Calculated properties

[PBEsol] Al3 Co1 Cu2 Li1 Sc1 Ta1 in Pm, -1.6% (001) biaxial strain: calculated band gap = 0.00 eV
[HSE06] Al1 Nb1 W6 in P4/mmm (remark: doubtful: it includes the strain energy of another functional's geometry): energy of formation = 0.07 eV/atom
[rev-vdW-DF2] ScSeCl in Pmmn: lowest optical phonon at the zone centre (negative if imaginary) = 83.79 cm⁻¹, onset of strong absorption (10 per μm) = 2.282 eV, reflectance at 589 nm = 29.08 %, refractive index at 589 nm = 3.318, extinction coefficient at 589 nm = 0.262, refractive index at 193 nm = 1.467
[HSE06+D3] C₄H₆Cl₁₀Si₄ in P1̄: calculated smallest direct gap = 6.514 eV
[HSE06+D3] Hf1 S4 Se6 Sn4 in P3m1, lattice fixed to that of Sn₄GeS₄Se₆: mean distance to the nearest neighbour = 2.613 Å, mean distance from the Hf site to its 6 nearest neighbours = 2.601 Å
[HSE06] BeCdHgSe3 in P3m1: calculated smallest direct gap = 1.227 eV, hole mass (harmonic mean over directions) = 0.271 m_e
[r2SCAN+rVV10] CaCr2In4 in I4/mmm (remark: not the ground state): energy of formation = -0.11 eV/atom
[MACE-MPA-0 (machine-learned potential)] Zr4C2AsSe in P-6m2: volume = 16.6 Å³/atom
[PBEsol] blue gold (AuIn₂), sheared by +5.4% between the [001] and [110] axes: shear stress = 1.487 GPa
[AM05] Ga1 V1 in Cmcm (remark: doubtful: it includes the strain energy of another functional's geometry): energy of formation = -0.18 eV/atom
[r2SCAN] InGa3PSb3 in Amm2, -1.5% biaxial strain in the (100) plane: calculated smallest direct gap = 0.267 eV
[r2SCAN] Pt3Ni4Cu in I4/mmm, at 15 GPa (remark: doubtful): volume = 11.9 Å³/atom
[r2SCAN] Al1 Mg2 N4 Sb1 in Pmn2₁: volume = 12.5 Å³/atom
[non-SCC DFTB+LJ (tight binding)] C₂₆H₂₈N₄O₂ in P2₁/c: calculated band gap = 1.95 eV
[LDA (VWN)] Mn2IrIn in F-43m, on the lattice of Mn2CoIn: density of states within about 0.2 eV of the Fermi level = 0.581 states/eV per atom, mean Fermi velocity = 1.772 10⁵ m/s, spin polarisation near the Fermi level = 60.46 %, largest spin moment on one atom = 2.934 μB
[MACE-MPA-0 (machine-learned potential)] Mn1 Pd3 Ti4 in P4/mmm: energy of formation = -0.51 eV/atom
[r2SCAN+D3(BJ)] Pd4Te3SeBr8 in Cm, on the lattice of Pd4Te3SeI8: mean electron mass = 1.31 m_e
[revTPSS] palladium disulfide in Pnnm: density of states within about 0.2 eV of the Fermi level = 0.544 states/eV per atom
[PBEsol] Cd3 Se2 Sn2 Te3 in C2/m, lattice fixed to that of Pb₃Sn₂Se₂Te₃: mean distance to the nearest neighbour = 2.829 Å, mean distance from the Cd site to its 6 nearest neighbours = 3.063 Å
[PBEsol] AuRhO2 in R-3m (remark: doubtful): static permittivity = 17.0
[HSE06] zinc metasilicate in R3c (remark: without LO-TO splitting): top optical phonon = 852 cm-1
[PBEsol] Al1 Hf2 K1 O6 in Amm2: mean electron mass = 0.49 m_e
[r2SCAN+rVV10] C₁₄H₂₄N₂NiO₁₅P₄ in C2/c, external pressure of 1 GPa: net moment = 0.03 μB/atom
[LDA] C5H5N3O in P-1: mean electron mass = 2.23 m_e